Relaxed structures from a DFT study of SiH3SiH2 adsorbed on Co/Si-terminated CoSi(100) precovered with 0.6 iPr-dad per nm²

They can include metastable forms and reference structures, such as a clean host or a free molecule. Learned potentials proposed many of the starting structures, and made any amorphous part.

A slab (C8Co64H21N2Si66), relaxed in rev-vdW-DF2 with the first 64 atoms held:
161
Lattice="12.4992 0 0 0 12.4992 0 0 0 25" pbc="T T F"
Co 0 2.219 6
Co 6.25 2.219 6
Co 3.125 5.344 6
Co 9.374 5.344 6
Co 0 8.469 6
Co 6.25 8.469 6
Co 3.125 11.594 6
Co 9.374 11.594 6
Si 0.983 0 6.055
Si 7.232 0 6.055
Si 4.107 3.125 6.055
Si 10.357 3.125 6.055
Si 0.983 6.25 6.055
Si 7.232 6.25 6.055
Si 4.107 9.374 6.055
Si 10.357 9.374 6.055
Si 4.687 0.58 6.874
Si 10.937 0.58 6.874
Co 2.468 1.562 6.929
Co 8.718 1.562 6.929
Si 1.562 3.704 6.874
Si 7.812 3.704 6.874
Co 5.593 4.687 6.929
Co 11.842 4.687 6.929
Si 4.687 6.829 6.874
Si 10.937 6.829 6.874
Co 2.468 7.812 6.929
Co 8.718 7.812 6.929
Si 1.562 9.954 6.874
Si 7.812 9.954 6.874
Co 5.593 10.937 6.929
Co 11.842 10.937 6.929
Co 4.687 2.468 8.21
Co 10.937 2.468 8.21
Co 1.562 5.593 8.21
Co 7.812 5.593 8.21
Co 4.687 8.718 8.21
Co 10.937 8.718 8.21
Co 1.562 11.842 8.21
Co 7.812 11.842 8.21
Si 0.58 1.562 8.264
Si 6.829 1.562 8.264
Si 3.704 4.687 8.264
Si 9.954 4.687 8.264
Si 0.58 7.812 8.264
Si 6.829 7.812 8.264
Si 3.704 10.937 8.264
Si 9.954 10.937 8.264
Co 5.344 0 9.139
Co 11.594 0 9.139
Si 3.125 0.983 9.084
Si 9.374 0.983 9.084
Co 2.219 3.125 9.139
Co 8.469 3.125 9.139
Si 0 4.107 9.084
Si 6.25 4.107 9.084
Co 5.344 6.25 9.139
Co 11.594 6.25 9.139
Si 3.125 7.232 9.084
Si 9.374 7.232 9.084
Co 2.219 9.374 9.139
Co 8.469 9.374 9.139
Si 0 10.357 9.084
Si 6.25 10.357 9.084
Co 0.019 2.209 10.416
Co 6.263 2.224 10.426
Co 3.134 5.345 10.423
Co 9.379 5.348 10.441
Co 0.016 8.477 10.427
Co 6.256 8.461 10.42
Co 3.136 11.582 10.418
Co 9.401 11.592 10.415
Si 4.105 3.138 10.493
Si 10.359 3.127 10.475
Si 0.985 6.248 10.5
Si 7.235 6.24 10.509
Si 4.106 9.374 10.485
Si 10.364 9.382 10.499
Si 0.985 12.493 10.485
Si 7.243 12.493 10.469
Si 4.678 0.567 11.289
Si 10.961 0.563 11.298
Co 2.481 1.53 11.299
Co 8.727 1.535 11.334
Si 1.572 3.696 11.296
Si 7.835 3.693 11.326
Co 5.604 4.686 11.341
Co 11.866 4.657 11.299
Si 4.695 6.815 11.319
Si 10.957 6.815 11.3
Co 2.484 7.78 11.313
Si 1.568 9.937 11.312
Si 7.833 9.949 11.297
Co 5.609 10.921 11.292
Co 8.721 7.803 11.367
Co 11.84 10.953 11.366
Co 10.94 2.447 12.555
Co 4.706 2.479 12.601
Co 1.626 5.608 12.628
Co 10.982 8.72 12.607
Co 4.716 8.752 12.603
Co 7.87 11.839 12.579
Co 1.607 11.852 12.597
Si 6.827 1.537 12.722
Co 7.886 5.583 12.7
Si 6.815 7.856 12.736
Si 0.585 1.536 12.804
Si 10 4.616 12.844
Si 3.731 10.928 12.845
Si 3.746 4.675 12.9
Si 0.611 7.792 12.872
Si 9.994 10.889 12.876
Co 2.195 3.061 13.396
Co 11.596 6.17 13.397
Co 2.219 9.319 13.422
Si 6.311 10.351 13.443
Co 5.338 12.456 13.404
Si 9.446 0.847 13.477
Si 3.207 0.931 13.461
Co 8.434 3.048 13.539
Si 0.082 4.037 13.453
Si 6.298 3.991 13.455
Co 5.412 6.185 13.532
Si 9.5 7.145 13.481
Si 3.228 7.198 13.47
Co 8.459 9.291 13.535
Si 0.094 10.303 13.491
Co 11.58 12.462 13.619
Si 7.237 6.151 14.905
N 8.87 1.594 15.041
H 8.754 9.812 14.95
H 5.471 6.34 15.094
H 7.031 0.616 15.162
N 11.819 0.663 15.367
H 1.09 12.077 15.442
Si 8.001 8.333 15.579
C 9.896 2.187 15.795
C 7.763 1.02 15.89
C 11.185 1.7 15.956
H 7.487 5.138 15.99
H 6.707 2.909 16.135
H 8.843 11.639 16.083
C 0.444 0.084 16.173
H 1.593 1.943 16.225
H 6.846 8.969 16.312
H 9.597 3.009 16.451
H 9.081 8.141 16.608
H 11.799 10.776 16.585
C 7.058 2.063 16.745
H 11.74 2.229 16.738
C 8.303 12.357 16.718
C 1.316 1.115 16.896
C 12.383 11.532 17.132
H 2.244 0.616 17.214
H 6.18 1.598 17.217
H 7.47 11.826 17.203
H 8.991 0.215 17.5
H 7.703 2.449 17.548
H 0.705 11.023 17.658
H 0.843 1.528 17.8
H 11.726 12.001 17.882

A slab (C8Co64H21N2Si66), relaxed in rev-vdW-DF2 with the first 64 atoms held:
161
Lattice="12.4992 0 0 0 12.4992 0 0 0 25" pbc="T T F"
Co 0 2.219 6
Co 6.25 2.219 6
Co 3.125 5.344 6
Co 9.374 5.344 6
Co 0 8.469 6
Co 6.25 8.469 6
Co 3.125 11.594 6
Co 9.374 11.594 6
Si 0.983 0 6.055
Si 7.232 0 6.055
Si 4.107 3.125 6.055
Si 10.357 3.125 6.055
Si 0.983 6.25 6.055
Si 7.232 6.25 6.055
Si 4.107 9.374 6.055
Si 10.357 9.374 6.055
Si 4.687 0.58 6.874
Si 10.937 0.58 6.874
Co 2.468 1.562 6.929
Co 8.718 1.562 6.929
Si 1.562 3.704 6.874
Si 7.812 3.704 6.874
Co 5.593 4.687 6.929
Co 11.842 4.687 6.929
Si 4.687 6.829 6.874
Si 10.937 6.829 6.874
Co 2.468 7.812 6.929
Co 8.718 7.812 6.929
Si 1.562 9.954 6.874
Si 7.812 9.954 6.874
Co 5.593 10.937 6.929
Co 11.842 10.937 6.929
Co 4.687 2.468 8.21
Co 10.937 2.468 8.21
Co 1.562 5.593 8.21
Co 7.812 5.593 8.21
Co 4.687 8.718 8.21
Co 10.937 8.718 8.21
Co 1.562 11.842 8.21
Co 7.812 11.842 8.21
Si 0.58 1.562 8.264
Si 6.829 1.562 8.264
Si 3.704 4.687 8.264
Si 9.954 4.687 8.264
Si 0.58 7.812 8.264
Si 6.829 7.812 8.264
Si 3.704 10.937 8.264
Si 9.954 10.937 8.264
Co 5.344 0 9.139
Co 11.594 0 9.139
Si 3.125 0.983 9.084
Si 9.374 0.983 9.084
Co 2.219 3.125 9.139
Co 8.469 3.125 9.139
Si 0 4.107 9.084
Si 6.25 4.107 9.084
Co 5.344 6.25 9.139
Co 11.594 6.25 9.139
Si 3.125 7.232 9.084
Si 9.374 7.232 9.084
Co 2.219 9.374 9.139
Co 8.469 9.374 9.139
Si 0 10.357 9.084
Si 6.25 10.357 9.084
Co 0.002 2.215 10.443
Co 6.261 2.216 10.418
Co 3.137 5.345 10.413
Co 9.367 5.343 10.427
Co 0.008 8.444 10.424
Co 6.253 8.469 10.416
Co 3.131 11.582 10.423
Co 9.402 11.609 10.43
Si 7.247 0.004 10.481
Si 4.11 3.135 10.489
Si 10.363 3.106 10.515
Si 0.984 6.237 10.493
Si 7.229 6.258 10.497
Si 4.101 9.378 10.482
Si 10.357 9.371 10.491
Si 0.98 12.488 10.497
Si 4.681 0.562 11.288
Si 10.969 0.575 11.31
Co 2.487 1.524 11.297
Si 1.6 3.693 11.279
Si 7.803 3.714 11.295
Co 5.6 4.696 11.324
Si 4.687 6.826 11.311
Si 10.955 6.803 11.313
Co 2.48 7.78 11.311
Si 1.557 9.926 11.303
Si 7.832 9.961 11.301
Co 5.604 10.922 11.294
Co 11.86 10.894 11.298
Co 8.753 1.555 11.377
Co 11.884 4.636 11.369
Co 8.714 7.814 11.357
Co 4.721 2.478 12.593
Co 1.63 5.614 12.618
Co 10.972 8.71 12.604
Co 4.705 8.758 12.601
Co 1.609 11.836 12.609
Co 7.854 11.847 12.596
Si 6.826 1.525 12.729
Si 9.925 4.692 12.663
Co 7.851 5.631 12.695
Si 6.807 7.879 12.73
Co 10.966 2.487 12.762
Si 0.575 7.752 12.829
Si 0.648 1.538 12.856
Si 3.763 4.696 12.884
Si 3.723 10.914 12.855
Si 9.997 10.883 12.903
Co 2.275 3.066 13.371
Si 6.285 4.017 13.436
Co 2.191 9.296 13.419
Si 6.299 10.352 13.448
Co 11.615 12.427 13.384
Co 5.329 12.451 13.408
Si 9.485 0.807 13.504
Si 3.218 0.925 13.465
Co 8.419 3.102 13.472
Si 0.239 4.042 13.513
Co 11.508 6.145 13.495
Co 5.396 6.209 13.523
Si 3.222 7.197 13.464
Si 9.456 7.181 13.499
Co 8.449 9.31 13.545
Si 0.081 10.291 13.468
C 10.91 3.022 14.771
N 11.655 4.276 14.931
Si 7.201 6.189 14.907
H 8.749 9.861 14.945
N 8.829 1.789 14.959
H 5.434 6.361 15.086
C 9.482 3.001 15.175
H 11.455 2.199 15.274
H 7.213 0.559 15.368
Si 7.981 8.365 15.582
H 11.878 6.775 15.847
H 1.052 6.138 15.858
C 7.899 1.192 15.962
H 9.133 3.616 16.015
H 7.439 5.17 15.988
H 6.539 2.891 16.062
C 12.028 4.655 16.325
H 6.845 9.018 16.33
H 9.269 12.027 16.298
H 1.465 3.673 16.354
C 0.072 6.077 16.355
H 9.068 8.154 16.603
C 7.07 2.205 16.737
C 8.72 0.285 16.878
C 0.53 3.672 16.939
H 11.087 4.626 16.907
H 0.146 2.642 16.968
H 6.318 1.663 17.328
H 7.681 2.798 17.436
H 0.19 6.419 17.394
H 9.447 0.873 17.462
H 8.055 12.261 17.581
H 0.767 3.972 17.97

A slab (C8Co64H21N2Si66), relaxed in rev-vdW-DF2 with the first 64 atoms held:
161
Lattice="12.4992 0 0 0 12.4992 0 0 0 25" pbc="T T F"
Co 0 2.219 6
Co 6.25 2.219 6
Co 3.125 5.344 6
Co 9.374 5.344 6
Co 0 8.469 6
Co 6.25 8.469 6
Co 3.125 11.594 6
Co 9.374 11.594 6
Si 0.983 0 6.055
Si 7.232 0 6.055
Si 4.107 3.125 6.055
Si 10.357 3.125 6.055
Si 0.983 6.25 6.055
Si 7.232 6.25 6.055
Si 4.107 9.374 6.055
Si 10.357 9.374 6.055
Si 4.687 0.58 6.874
Si 10.937 0.58 6.874
Co 2.468 1.562 6.929
Co 8.718 1.562 6.929
Si 1.562 3.704 6.874
Si 7.812 3.704 6.874
Co 5.593 4.687 6.929
Co 11.842 4.687 6.929
Si 4.687 6.829 6.874
Si 10.937 6.829 6.874
Co 2.468 7.812 6.929
Co 8.718 7.812 6.929
Si 1.562 9.954 6.874
Si 7.812 9.954 6.874
Co 5.593 10.937 6.929
Co 11.842 10.937 6.929
Co 4.687 2.468 8.21
Co 10.937 2.468 8.21
Co 1.562 5.593 8.21
Co 7.812 5.593 8.21
Co 4.687 8.718 8.21
Co 10.937 8.718 8.21
Co 1.562 11.842 8.21
Co 7.812 11.842 8.21
Si 0.58 1.562 8.264
Si 6.829 1.562 8.264
Si 3.704 4.687 8.264
Si 9.954 4.687 8.264
Si 0.58 7.812 8.264
Si 6.829 7.812 8.264
Si 3.704 10.937 8.264
Si 9.954 10.937 8.264
Co 5.344 0 9.139
Co 11.594 0 9.139
Si 3.125 0.983 9.084
Si 9.374 0.983 9.084
Co 2.219 3.125 9.139
Co 8.469 3.125 9.139
Si 0 4.107 9.084
Si 6.25 4.107 9.084
Co 5.344 6.25 9.139
Co 11.594 6.25 9.139
Si 3.125 7.232 9.084
Si 9.374 7.232 9.084
Co 2.219 9.374 9.139
Co 8.469 9.374 9.139
Si 0 10.357 9.084
Si 6.25 10.357 9.084
Co 6.269 2.228 10.418
Co 12.498 2.211 10.415
Co 3.129 5.329 10.425
Co 9.38 5.362 10.441
Co 0.026 8.48 10.436
Co 6.256 8.455 10.417
Co 3.124 11.588 10.441
Co 9.386 11.579 10.415
Si 7.237 0.004 10.474
Si 4.104 3.128 10.488
Si 10.352 3.14 10.48
Si 0.985 6.241 10.498
Si 7.235 6.247 10.504
Si 4.103 9.365 10.482
Si 10.374 9.381 10.498
Si 0.982 12.483 10.518
Si 4.716 0.57 11.268
Si 10.921 0.574 11.297
Co 8.724 1.542 11.29
Si 1.573 3.684 11.32
Si 7.823 3.708 11.301
Co 5.598 4.682 11.333
Co 11.867 4.664 11.306
Si 4.689 6.805 11.309
Si 10.965 6.826 11.306
Co 2.489 7.77 11.304
Si 7.821 9.948 11.289
Si 1.591 9.953 11.312
Co 5.603 10.909 11.273
Co 2.486 1.519 11.364
Co 8.729 7.812 11.368
Co 11.878 10.934 11.387
Co 4.726 2.474 12.587
Co 10.938 2.504 12.59
Co 1.618 5.593 12.632
Co 4.723 8.732 12.598
Co 10.992 8.739 12.622
Co 7.851 11.844 12.579
Si 0.517 1.596 12.68
Co 7.886 5.615 12.692
Si 6.815 7.836 12.732
Si 3.766 10.923 12.842
Si 9.943 10.908 12.772
Co 1.603 11.873 12.761
Si 6.885 1.537 12.853
Si 3.716 4.623 12.868
Si 10.011 4.666 12.861
Si 0.635 7.785 12.89
Co 8.445 3.091 13.41
Si 6.308 3.984 13.421
Co 11.604 6.201 13.416
Co 2.255 9.307 13.399
Si 6.3 10.329 13.421
Co 5.393 12.442 13.378
Si 3.351 0.917 13.482
Si 9.426 0.966 13.457
Co 2.106 3.027 13.508
Si 0.053 4.08 13.496
Co 5.391 6.159 13.519
Si 3.224 7.172 13.454
Si 9.506 7.169 13.487
Co 8.437 9.293 13.54
Si 0.125 10.209 13.518
Co 11.537 12.487 13.492
C 1.578 12.438 14.769
N 2.33 1.191 14.927
Si 7.213 6.113 14.898
H 8.589 9.858 14.954
N 12.007 11.202 14.98
H 5.45 6.289 15.087
C 0.149 12.428 15.162
H 2.117 11.618 15.284
Si 7.931 8.314 15.563
H 10.614 9.793 15.564
H 4.233 3.058 15.824
H 2.555 3.667 15.928
H 12.307 0.546 16.003
H 7.475 5.078 15.963
H 9.548 12.037 15.951
C 11.178 10.597 16.061
H 4.72 0.595 16.233
C 2.761 1.532 16.314
H 6.758 8.932 16.284
C 3.282 2.963 16.37
H 9.005 8.161 16.61
H 0.313 9.254 16.59
C 10.192 11.56 16.705
C 3.807 0.55 16.852
H 1.849 1.466 16.937
H 3.448 12.01 16.855
C 12.129 9.965 17.079
H 10.697 12.347 17.285
H 3.455 3.263 17.415
H 9.548 10.999 17.398
H 0.232 10.737 17.585
H 11.552 9.42 17.84
H 4.078 0.816 17.884

A slab (C8Co64H21N2Si66), relaxed in rev-vdW-DF2 with the first 64 atoms held:
161
Lattice="12.4992 0 0 0 12.4992 0 0 0 25" pbc="T T F"
Co 0 2.219 6
Co 6.25 2.219 6
Co 3.125 5.344 6
Co 9.374 5.344 6
Co 0 8.469 6
Co 6.25 8.469 6
Co 3.125 11.594 6
Co 9.374 11.594 6
Si 0.983 0 6.055
Si 7.232 0 6.055
Si 4.107 3.125 6.055
Si 10.357 3.125 6.055
Si 0.983 6.25 6.055
Si 7.232 6.25 6.055
Si 4.107 9.374 6.055
Si 10.357 9.374 6.055
Si 4.687 0.58 6.874
Si 10.937 0.58 6.874
Co 2.468 1.562 6.929
Co 8.718 1.562 6.929
Si 1.562 3.704 6.874
Si 7.812 3.704 6.874
Co 5.593 4.687 6.929
Co 11.842 4.687 6.929
Si 4.687 6.829 6.874
Si 10.937 6.829 6.874
Co 2.468 7.812 6.929
Co 8.718 7.812 6.929
Si 1.562 9.954 6.874
Si 7.812 9.954 6.874
Co 5.593 10.937 6.929
Co 11.842 10.937 6.929
Co 4.687 2.468 8.21
Co 10.937 2.468 8.21
Co 1.562 5.593 8.21
Co 7.812 5.593 8.21
Co 4.687 8.718 8.21
Co 10.937 8.718 8.21
Co 1.562 11.842 8.21
Co 7.812 11.842 8.21
Si 0.58 1.562 8.264
Si 6.829 1.562 8.264
Si 3.704 4.687 8.264
Si 9.954 4.687 8.264
Si 0.58 7.812 8.264
Si 6.829 7.812 8.264
Si 3.704 10.937 8.264
Si 9.954 10.937 8.264
Co 5.344 0 9.139
Co 11.594 0 9.139
Si 3.125 0.983 9.084
Si 9.374 0.983 9.084
Co 2.219 3.125 9.139
Co 8.469 3.125 9.139
Si 0 4.107 9.084
Si 6.25 4.107 9.084
Co 5.344 6.25 9.139
Co 11.594 6.25 9.139
Si 3.125 7.232 9.084
Si 9.374 7.232 9.084
Co 2.219 9.374 9.139
Co 8.469 9.374 9.139
Si 0 10.357 9.084
Si 6.25 10.357 9.084
Co 0.016 2.209 10.409
Co 6.264 2.211 10.426
Co 3.141 5.348 10.428
Co 9.386 5.339 10.427
Co 0.007 8.481 10.426
Co 6.258 8.477 10.443
Co 3.137 11.58 10.41
Co 9.394 11.591 10.423
Si 4.109 3.129 10.482
Si 10.352 3.129 10.469
Si 7.235 6.242 10.498
Si 0.981 6.258 10.496
Si 4.113 9.369 10.504
Si 10.364 9.379 10.508
Si 0.984 12.498 10.467
Si 7.241 12.495 10.493
Si 4.69 0.578 11.293
Si 10.961 0.566 11.294
Co 2.473 1.543 11.273
Si 1.56 3.696 11.289
Si 7.825 3.682 11.326
Co 5.611 4.654 11.313
Co 11.848 4.664 11.298
Si 4.705 6.816 11.307
Si 10.948 6.823 11.303
Co 2.475 7.806 11.335
Co 8.748 7.78 11.314
Si 1.569 9.938 11.31
Si 7.84 9.944 11.302
Co 8.724 1.538 11.353
Co 5.609 10.934 11.367
Co 11.842 10.954 11.363
Co 10.94 2.458 12.54
Co 4.712 2.468 12.596
Co 1.589 5.589 12.604
Co 7.855 5.59 12.62
Co 11.003 8.736 12.64
Co 1.593 11.865 12.574
Co 7.882 11.86 12.62
Co 4.764 8.725 12.682
Si 3.687 10.975 12.727
Si 6.816 1.545 12.792
Si 0.579 1.555 12.785
Si 9.972 4.646 12.841
Si 3.737 4.636 12.863
Si 0.625 7.789 12.891
Si 6.889 7.767 12.85
Si 10.014 10.912 12.883
Si 3.146 0.97 13.425
Co 2.179 3.066 13.407
Co 5.326 6.193 13.418
Co 11.579 6.185 13.402
Si 3.185 7.099 13.426
Co 8.482 9.313 13.404
Si 9.488 0.864 13.486
Co 8.443 3.058 13.542
Si 0.061 4.041 13.452
Si 6.327 4.064 13.49
Si 9.477 7.179 13.472
Co 2.285 9.303 13.514
Si 0.109 10.313 13.481
Si 6.382 10.287 13.48
Co 5.3 12.418 13.532
Co 11.628 12.461 13.614
H 5.36 0.496 14.95
Si 4.109 9.216 14.884
N 9.016 1.655 15.052
H 2.345 9.45 15.077
H 7.275 0.568 15.316
N 11.931 0.691 15.346
H 1.258 12.19 15.425
Si 4.832 11.405 15.549
C 10.074 2.291 15.727
C 11.353 1.789 15.882
C 8.002 1.047 15.985
H 4.353 8.183 15.954
C 0.542 0.098 16.157
H 6.865 2.89 16.202
H 9.146 11.702 16.191
H 9.807 3.167 16.325
H 11.97 10.706 16.347
H 3.65 11.975 16.287
H 1.653 1.96 16.459
H 11.949 2.362 16.598
H 5.904 11.267 16.591
C 7.283 2.088 16.831
C 8.665 12.459 16.829
C 1.308 1.087 17.038
C 12.495 11.432 16.986
H 2.198 0.575 17.43
H 6.452 1.605 17.366
H 7.904 11.956 17.442
H 9.426 0.386 17.5
H 0.823 10.912 17.493
H 7.946 2.539 17.585
H 11.788 11.794 17.749
H 0.723 1.435 17.902
